DFT results

Calculations on SiClCH2CHCH2 adsorbed on the Co/Si termination of CoSi2(110) with r2SCAN+rVV10//rev-vdW-DF2 (remark: the same calculation in rev-vdW-DF2 missed its lab check; the surface itself rearranges) yield a formation energy (against CH4(g), SiH4(g), HCl(g) and H2(g)) of 0.49 eV. Calculations on CHOH on Br/Mo(321) at an Br precoverage of 6.3 atoms/nm² (A = 1.11 nm²) with optB88-vdW//rev-vdW-DF2 (remark: the same calculation in rev-vdW-DF2 missed its lab check on clean surfaces) yield a formation energy (against CH4(g), H2O(g) and H2(g)) of 1.27 eV and a change in adsorption energy from the clean surface (positive if weaker) of 0.34 eV. With rev-vdW-DF2, we obtain for N(CH3)2 adsorbed on Ru/Si-terminated CsCl-type RuSi(110) precovered with 6.2 C per nm² (0.97 nm² cell) (remark: this method missed its lab check on clean surfaces; the surface itself rearranges; may include a further rebuilding of the surface) a formation energy (against CH4(g), NH3(g) and H2(g)) of 0.38 eV and a change in adsorption energy from the clean surface (positive if weaker) of -1.11 eV. With optB86b-vdW on r2SCAN geometries, we obtain for a neutral vacant Ti site in TiSi (titanium monosilicide) (Pnma) (chemical potentials bounded by the elemental phases or spontaneous vacancy formation, competing compounds not considered) (remark: not checked against measurements) a formation energy (Ti-rich) of 3.26 eV and a formation energy (Si-rich) of 1.71 eV. Calculations on a V_Ge center in the near-interface region of SiO2-on-Si0.5Ge0.5(001) with Si0.5Ge0.5 strained in plane to Si (depth 6.4 Å into Si0.5Ge0.5 measured from interface 1, site with 2 Ge and 2 Si bonding partners, Fermi energy at the Si0.5Ge0.5 VBM, μ_Ge referenced to Ge) with HSE06 hybrid DFT (remark: one site in one model; not checked against measurements) yield a formation energy (charge -3) of 5.10 eV. Calculations on SiH3SiH2 on CoSi(100) (Co/Si termination) precovered by N,N′-dimethylacetamidinate at 3.2 per nm² (1.56 nm² cell, Me-amd: N,N'-dimethylacetamidinate) with RPBE//rev-vdW-DF2 (remark: the same calculation in rev-vdW-DF2 missed its lab check on clean surfaces; the layer has a lower arrangement that the search missed) yield a formation energy (against SiH4(g) and H2(g)) of 0.81 eV. With r2SCAN+rVV10//rev-vdW-DF2, we obtain for the Rh(CH2CHCH2)(CO) adsorbate on the RhAl(110) slab with mixed Al–Rh termination and a pre-existing adlayer of 4.9 AlCl units per nm² (A = 1.01 nm²) (remark: the same calculation in rev-vdW-DF2 missed its lab check on clean surfaces; an adsorbed state may be short-lived) a formation energy (against Rh(s), CH4(g), H2O(g) and H2(g)) of 3.59 eV and a change in adsorption energy from the clean surface (positive if weaker) of -0.23 eV. With HISS, we obtain for O_i near the HfO2/SiO2/Si0.75Ge0.25(001) interface (Si0.75Ge0.25 strained to Si) (0.0 Å into the Si0.75Ge0.25 from interface 1, the upper (001) face of Si0.75Ge0.25 against SiO2, bonded to 2 Si at charge 0, bonded to 2 Si at charge -2, Fermi level at the VBM of Si0.75Ge0.25, against O2 molecules) (remark: one site in one model; its rebonding leaves an atom further out short of a bond; not checked against measurements) a formation energy (charge -2) of 0.57 eV.